DFT results

With r2SCAN+rVV10, we obtain for Zn2OS (space group Pna21) a density of 4.93 g/cm³, an energy above competing phases of 47 meV/atom and a cohesive energy of 3.60 eV/atom.
With r2SCAN+rVV10, we obtain for CoS (space group R3m) (no spin) a density of 5.85 g/cm³, a cohesive energy of 4.42 eV/atom and a states at Fermi level of 0.661 per eV per atom. In experiments on CoS (P63/mmc), the cohesive energy is 805 kJ/mol, or 4.17 eV per atom (heats of formation). In experiments on CoS (phase not stated), the density is 5.45 g/cm³ (described as amorphous powder).
Calculations on FeSc (space group C2/m) with DFT (r2SCAN) yield a density of 4.93 g/cm³, an energy above competing phases of 32 meV/atom, a cohesive energy of 4.44 eV/atom and a states at Fermi level of 0.57 per eV per atom.
With DFT (r2SCAN), we obtain for CuZr2O5 (space group P212121) a density of 5.36 g/cm³, an energy above competing phases of 120 meV/atom and a cohesive energy of 6.56 eV/atom.
Calculations on VHf₂N₄ (space group P6₃/mmc) with DFT (r2SCAN) yield a density of 9.48 g/cm³, an energy above competing phases of 69 meV/atom, a cohesive energy of 6.79 eV/atom and a states at Fermi level of 0.48 per eV per atom.
With r2SCAN+rVV10, we obtain for CoZnPF (space group Cmc21) a density of 6.00 g/cm³, an energy above competing phases of 57 meV/atom, a cohesive energy of 3.97 eV/atom and a states at Fermi level of 0.20 per eV per atom.
Calculations on MnV5N3H (space group Cm) with DFT (r2SCAN) yield a density of 6.18 g/cm³, a cohesive energy of 5.19 eV/atom and a states at Fermi level of 0.561 per eV per atom.
With DFT (r2SCAN), we obtain for PmPb₃NaO₅ (space group Pmna) a density of 7.84 g/cm³ and an energy above competing phases of 37 meV/atom.
With DFT (r2SCAN), we obtain for RhCu₂O₂F (space group Cmcm) a density of 6.10 g/cm³, an energy above competing phases of 186 meV/atom and a cohesive energy of 4.10 eV/atom.
Calculations on Au2CmBr5 (space group Pmmn) with r2SCAN+rVV10 yield a density of 7.31 g/cm³, an energy above competing phases of 124 meV/atom and a cohesive energy of 3.36 eV/atom.
With DFT (r2SCAN), we obtain for CuFeSe₂ (copper iron selenide) (space group P4̄2m) a density of 5.58 g/cm³ and a cohesive energy of 3.66 eV/atom. When CuFeSe2 (eskebornite, Pm-3m) is measured, the density is 5.44 g/cm³ (calculated from X-ray cell).
Calculations on FeSrSi₂O₆ (space group Pbcn) with r2SCAN+U yield a density of 4.13 g/cm³ and an energy above competing phases of 29 meV/atom.
With r2SCAN+rVV10, we obtain for InTeSe₂ (space group P4₂2₁2) a density of 5.27 g/cm³ and a cohesive energy of 2.94 eV/atom.
With r2SCAN+rVV10, we obtain for IrWO5 (space group P-1) a density of 9.58 g/cm³, an energy above competing phases of 36 meV/atom, a cohesive energy of 6.04 eV/atom and a states at Fermi level of 0.24 per eV per atom.
With r2SCAN+U+rVV10, we obtain for Pb2TiO3 (space group P21/m) a density of 8.73 g/cm³, an energy above competing phases of 41 meV/atom and a states at Fermi level of 0.11 per eV per atom.
Calculations on YSeF (yttrium fluoroselenide) (space group R3̄m) with r2SCAN+rVV10 yield a density of 4.93 g/cm³ and a cohesive energy of 5.84 eV/atom.